- hexagonal Pt2GaSi2 (space group P6_3/mmc, #194), (10-10) surface plane: r²SCAN (remark: on (10−10), with the saddle 0.31 eV below the gas) r²SCAN barrier height Eb for dissociative chemisorption of gaseous H2S 0.00 eV
- tetragonal CeNiB4 (space group I4/mmm, #139), (1 1 1) surface plane: r²SCAN (remark: on (111), with the saddle 0.50 eV below the gas) r²SCAN barrier height Eb for dissociative chemisorption of gaseous H2S 0.00 eV
- Tm2Pd3In (space group P-3m1), (11-20) surface: r²SCAN (remark: on (11−20), with the saddle 0.72 eV below the gas) r²SCAN barrier height Eb for dissociative chemisorption of gaseous H2S 0.00 eV
- tetragonal Pd4Au3Zn (space group P4/mmm, #123), (1 1 0) surface plane: r²SCAN (remark: on the Pd2AuZn side of (110), with the saddle 0.61 eV below the gas) r²SCAN barrier height Eb for dissociative chemisorption of gaseous H2S 0.00 eV
- hexagonal SrPd2Ga3 (space group P6/mmm, #191), (11-21) surface plane: r²SCAN (remark: on (11−21), with the saddle 0.19 eV below the gas) r²SCAN barrier height Eb for dissociative chemisorption of gaseous H2S 0.00 eV
- orthorhombic Mn3Pt5 (space group Cmmm, #65), (2 2 1) surface plane: r²SCAN (remark: on (221), with the saddle 0.38 eV below the gas) r²SCAN barrier height Eb for dissociative chemisorption of gaseous H2S 0.00 eV
- monoclinic Dy2PdGe (space group P2_1/m, #11), (1 0 0) surface plane: the study of a molecule's splitting in DFT (r²SCAN, on a path from the gas that only a learned potential relaxed) (remark: on (100)) r²SCAN barrier height Eb for dissociative chemisorption of gaseous H2S 0.00 eV
- SmPdGa (space group Pnma), (101) surface: r²SCAN (remark: on (101), with the saddle 0.60 eV below the gas) r²SCAN barrier height Eb for dissociative chemisorption of gaseous H2S 0.00 eV
- tetragonal WPt8 (space group I4/mmm, #139), (1 1 0) surface plane: r²SCAN (remark: on (110), with the saddle 0.75 eV below the gas) r²SCAN barrier height Eb for dissociative chemisorption of gaseous H2S 0.00 eV
- rock salt titanium nitride (space group Fm-3m, #225), (1 0 0) surface plane: r²SCAN (remark: on (100), with the saddle 0.18 eV below the gas) r²SCAN barrier height Eb for dissociative chemisorption of gaseous H2S 0.00 eV
- PrNiIn (space group P-62m), (11-21) surface: r²SCAN (remark: on the PrNi side of (11−21), with the saddle 0.74 eV below the gas) r²SCAN barrier height Eb for dissociative chemisorption of gaseous H2S 0.00 eV
- cubic Pd7In (space group Fm-3m, #225), (1 1 1) surface plane: r²SCAN (remark: on the Pd side of (111), with the saddle 0.72 eV below the gas) r²SCAN barrier height Eb for dissociative chemisorption of gaseous H2S 0.00 eV